Compound  System  Method  Remark  log10 of the upper-bound first-order rate constant (s⁻¹) at 300 °C under 100 Pa of N2
gas-phase reaction TaI3 → TaI2 + I  -  a collision-limit estimate on CCSD(T)//PBE0-D3(BJ) with Lindemann falloff  not checked against measurements; a ground state's spin is unsure  -15.3
the gas-phase reaction Co(EtCp)2 → Co(EtCp) + EtCp  -  a collision-limit estimate on ωB97M-V//PBE0-D3(BJ) with Lindemann falloff  not checked against measurements; a ground state's spin is unsure  -10.7
gas-phase reaction SiCl3OCH(CH3)2 → SiCl3OC(CH3)2 + H  -  a collision-limit estimate on CCSD(T)//PBE0-D3(BJ) with Lindemann falloff  not checked against measurements  -19.6
gas-phase reaction Mo((CH3)3CN)2Cl2 → Mo((CH3)3CN)Cl2 + (CH3)3CN  -  a collision-limit estimate on ωB97M(2)//PBE0-D3(BJ) with Lindemann falloff  not checked against measurements; a species has a lower, rearranged form  -20.5
gas-phase reaction Si3H8 → Si2H6 + SiH2  -  transition-state theory on ωB97M-V with Lindemann falloff  this method missed its lab check on main-group rates; the saddle lies below the separated products  -3.0
the gas-phase reaction SiI3CH2CHCH2 → SiI2CH2CHCH2 + I  -  a collision-limit estimate on ωB97M(2)//PBE0-D3(BJ) with Lindemann falloff  not checked against measurements  -10.1
gas-phase reaction Ni(Me-amd)2 → Ni(Me-amd)(CH3) + CH3NCNCH3  Me-amd: N,N'-dimethylacetamidinate  transition-state theory on r²SCAN-D4//PBE0-D3(BJ) with Lindemann falloff  the same calculation in ωB97M-V missed its lab check on main-group rates; the saddle lies below the separated products; a ground state's spin is unsure; a bond opens before this saddle, over an unknown barrier; the products need a change of spin  -3.7
gas-phase reaction cyclo[C(O)CH2CHCHCHCHCHCH] → cyclo[C(O)CHCHCHCHCHCHCH] + H  -  a collision-limit estimate on r²SCAN-D4//PBE0-D3(BJ) with Lindemann falloff  not checked against measurements; a species has a lower, rearranged form  -13.9
gas-phase reaction IrCl(CO)3 → IrCl(CO)2 + CO  -  a collision-limit estimate on CCSD(T)//PBE0-D3(BJ) with Lindemann falloff  not checked against measurements  2.9
gas-phase reaction SiFI3 → SiFI2 + I  -  a collision-limit estimate on PBE0-D3(BJ) with Lindemann falloff  not checked against measurements  -10.2
gas-phase reaction cyclo[C(CH2CH3)CH2CH2CH2CH] → cyclo[C(CH2CH3)CH2CH2CHCH] + H  -  a collision-limit estimate on PBE0-D3(BJ) with Lindemann falloff  not checked against measurements  -13.5
gas-phase reaction dmbd → CH3C(CH2)CCH2 + CH3  dmbd: 2,3-dimethylbutadiene  a collision-limit estimate on ωB97M(2)//PBE0-D3(BJ) with Lindemann falloff  not checked against measurements  -15.5
gas-phase reaction Al(C2H5)3 → Al(C2H5)2(CH2) + CH3  -  a collision-limit estimate on ωB97M-V//PBE0-D3(BJ) with Lindemann falloff  not checked against measurements  -12.2
gas-phase reaction Al(hfac)I2 → AlI2 + hfac  hfac: hexafluoroacetylacetonate  a collision-limit estimate on ωB97M-V//PBE0-D3(BJ) with Lindemann falloff  not checked against measurements  -28.7
the gas-phase reaction TiI4 → TiI3 + I  -  a collision-limit estimate on r²SCAN-D4//PBE0-D3(BJ) with Lindemann falloff  not checked against measurements  -7.9
gas-phase reaction Ir(cod)Cp → Ir(cod) + Cp  cod: 1,5-cyclooctadiene  a collision-limit estimate on ωB97M-V//PBE0-D3(BJ) with Lindemann falloff  not checked against measurements  -23.1
the gas-phase reaction Al(CH3O)I2 → AlI2 + CH3O  -  a collision-limit estimate on r²SCAN-D4//PBE0-D3(BJ) with Lindemann falloff  not checked against measurements  -20.1